Simulation summary

compound; symmetry; method; result
intermetallic TaPd2Cu; I4/mmm, no. 139; r2SCAN; V/N 14.5 A^3/atom
intermetallic MgRh5Al4; P4/mmm, no. 123; r2SCAN; "first-neighbor distance r(Rh–Al) 2.52 Å; first-neighbor distance r(Mg–Rh) 2.68 Å"
intermetallic MgPd2Al2; P4/mbm, no. 127; r2SCAN; "first-neighbor distance r(Pd–Al) 2.58 Å; first-neighbor distance r(Mg–Pd) 2.76 Å"
ordered Na0.5Li0.5AgI2; I-4, no. 82; r2SCAN+rVV10; "average volume of sodium atoms by Bader partitioning 11.0 Å³; average volume of lithium atoms by Bader partitioning 4.1 Å³; average volume of silver atoms by Bader partitioning 25.8 Å³; average volume of iodine atoms by Bader partitioning 53.9 Å³"
SrCuVSe3 (strontium copper vanadium selenide); P2_1/m, no. 11; r2SCAN; ΔEf -1.23 eV/atom
Tl2CuMnCl6; I4/m; r2SCAN+U shifted to the HSE06 gap; "refractive index at 589 nm (E ⊥ c) 3.04; refractive index along the c axis at 589 nm 2.28"
intermetallic CaYRu2In4; Amm2, no. 38; r2SCAN; "occupation n_5p per In atom 2.1; indium 5p band centre (filled states only, Fermi level at zero) -2.74 eV"
KTi2Cl6 (potassium titanium chloride); C2/m, no. 12; HSE06; theoretical Eg^dir 0.98 eV
Ca2AsPO7; Cm; r2SCAN+SOC; "magnitude of the valence-band spin splitting 0.00 meV; conduction-band spin splitting 0.00 meV"
intermetallic V2Ru3Pd3; Pmmm, no. 47; r2SCAN; "electric field gradient Vzz at V 0.93 ×10²¹ V/m²; asymmetry parameter of the electric field gradient at V 0.86; V NQCC (absolute value) 1.17 MHz; highest V NQR frequency 0.231 MHz"
intermetallic LaMg11Zn; C2/m, no. 12; r2SCAN; "absorption cross section per unit volume of a small sphere in water from 400 to 700 nm 11 μm²/μm³; absorption cross section per unit volume of a small sphere in water from 700 to 1350 nm 2.6 μm²/μm³"
YbRh6As4; P-6m2; r2SCAN; "imaginary part of the interband dielectric function at 0.5 eV 60; imaginary part of the interband dielectric function at 0.75 eV 31; imaginary part of the interband dielectric function at 1 eV 25; imaginary part of the interband dielectric function at 1.25 eV 23; imaginary part of the interband dielectric function at 1.5 eV 21; imaginary part of the interband dielectric function at 2 eV 20"
intermetallic VAgZn2; P4/mmm, no. 123; r2SCAN; "⟨q_Bader⟩(V) 0.63 e; ⟨q_Bader⟩(Ag) -0.23 e; ⟨q_Bader⟩(Zn) -0.20 e"
MgCr3(SO4)6; P1; r2SCAN+U; "hole effective mass at 5° from [101] 4.2 mₑ; hole mass 20° off the (010) normal 7.7 mₑ; hole effective mass at 20° from [10−1] 17 mₑ"
RbScPuBr6 (rubidium scandium plutonium bromide); P-31c, no. 163; r2SCAN+rVV10; bulk modulus B 14 GPa
intermetallic ScNiAl; Pnma, no. 62; r2SCAN; "electric field gradient Vzz at Sc 2.21 ×10²¹ V/m²; asymmetry parameter of the electric field gradient at Sc 0.24; Sc NQCC (absolute value) 11.8 MHz; highest Sc NQR frequency 2.51 MHz; electric field gradient Vzz at Ni 5.64 ×10²¹ V/m²; asymmetry parameter of the electric field gradient at Ni 0.98"